Computed values

r²SCAN predicts that TaNbO5 in C2/m (-3.6% uniaxial strain along [010]) has a distance from tantalum to the furthest atom in its first coordination sphere of 2.124 angstrom and an average transverse strain of 0.585 %.
r²SCAN predicts that the yttrium scandium indium nitride Y3Sc2InN6 in Cm, monoclinic has a calculated density of 5.782 g/cm³, an average distance from each atom to its closest neighbor of 2.312 angstrom, an a of 14.72 angstrom, a unit-cell edge length b of 3.345 angstrom, a c-axis lattice parameter of 6.650 angstrom and a ∠(a, c) of the conventional cell of 103.0 deg.
r²SCAN predicts that VSiC2 in P3m1, trigonal has a mean density of states in a window of roughly ±0.2 eV centred on EF of 0.269 states/eV per atom, a Fermi-surface average of vF of 2.127 10⁵ m/s, a spin polarisation near the Fermi level of 91.01 % and a largest local magnetic moment (spin contribution) of 0.788 μB.
PBEsol gives hcp thulium in P6_3/mmc, hexagonal (-3% [11-20] uniaxial strain, lateral dimensions fixed) (remark: doubtful) a strain energy per atom of 4.588 meV atom⁻¹.
r²SCAN predicts that Y2TaAsO8 in Cm, monoclinic (-1% isotropic strain within the (100) plane) has a calculated energy band gap of 3.18 eV.
PBEsol gives Al3N2As in P3m1, trigonal a mean density of states in a window of roughly ±0.2 eV centred on EF of 0.205 states/eV per atom, a Hill-averaged shear modulus GH of 42.41 GPa, a VRH-averaged elastic modulus E of 114.2 GPa, a C11 of 191.8 GPa, a C12 of 61.01 GPa and a C13 of 93.83 GPa.
CHGNet 0.3.0 (machine-learned potential) gives HgBa2Ca2Cu3O8 in P4/mmm (-1.5% biaxial strain in the (100) plane) a strain energy per atom of 2.854 meV atom⁻¹ and a ⟨σ∥⟩ (tension positive) of -2.117 GPa.
PET-OMat-S (machine-learned potential) gives the ruthenium cobalt nickel silicide RuCoNi2Si8 in P2/m, monoclinic (-1% isotropic strain within the (001) plane) a volume per atom of 13.6 Å³/atom.
r²SCAN gives K6Si2O7 in P2_1/c, monoclinic a calculated lowest direct bandgap of 4.261 eV.
PBE+D3(BJ) gives Fe3SeTe2 in P4mm (+3% uniaxial strain along [100], other dimensions held) a mean density of states in a window of roughly ±0.4 eV centred on EF of 0.763 states/eV per atom, a spin polarisation near the Fermi level of 7.68 %, a largest local magnetic moment (spin contribution) of 2.053 μB, a strain energy per atom of 5.724 meV atom⁻¹ and a σ_uniaxial (tensile > 0) of 3.108 GPa.
PET-OMat-S (machine-learned potential) predicts that InGaAl3P5 in Imm2 (+1.2% biaxial strain in the (010) plane) has a volume per atom of 22.3 Å³/atom.
SevenNet-0 (machine-learned potential) predicts that zincblende tin carbide has a volume per atom of 16.4 Å³/atom.
PET-MAD-S 1.6 (machine-learned potential) predicts that the hafnium nickel silicide HfNiSi2 in Pmma, orthorhombic (at a pressure of 3 GPa) has a volume per atom of 14.4 Å³/atom.
PBE+U predicts that the potassium cobalt nickel oxide K2CoNiO3 in C2/c, monoclinic has an E_f of -1.29 eV per atom.
LDA gives Ti2N2O in Cmc2_1, orthorhombic a calculated energy band gap of 2.08 eV.
PET-OMat-S (machine-learned potential) gives the indium gallium aluminum antimonide In3Ga2AlSb6 in P3m1, trigonal a C44 of 17.95 GPa.
PBEsol gives rocksalt lithium hydride a calculated lowest direct bandgap of 2.732 eV.
MACE-MPA-0 (machine-learned potential) gives the strontium niobium tin oxide Sr2NbSnO6 in P4/mmm, tetragonal a C44 of 54.70 GPa.
SCAN predicts that BaNbAsO6 in P312 has a volume per atom of 14.8 Å³/atom.
PBEsol gives the mercury zinc telluride HgZn5Te6 in Cm, monoclinic (-1% isotropic strain within the (100) plane) a volume per atom of 28.5 Å³/atom.
PET-OMAD-S+D3(BJ) (machine-learned potential) gives cristobalite-type boron arsenate in I-4, tetragonal (uniaxially strained by +3% along [110]) (remark: without LO-TO splitting) an ω_max(Γ) of 921 cm-1.
SevenNet-0 (machine-learned potential) predicts that CoPdGeSi in Pmn21 (remark: doubtful: it relaxed to a cell whose proportions differ from the given one's by over 8%) has a Hill-averaged shear modulus GH of 37.63 GPa, a VRH-averaged elastic modulus E of 104.4 GPa, a VRH Poisson's ratio of 0.387, a polycrystalline longitudinal elastic wave velocity vl of 5.081 km s⁻¹, a polycrystalline transverse sound velocity of 2.179 km s⁻¹ and a Debye temperature ΘD from the average sound velocity of 304.6 K.
r2SCAN+rVV10 predicts that ordered Sn0.75Ge0.25O in Cm, monoclinic has an electron effective mass of 0.35 m₀.
PET-OMAD-S (machine-learned potential) predicts that ordered Cd0.5Hg0.5Se in P-4m2, tetragonal has an E_f of -0.38 eV per atom.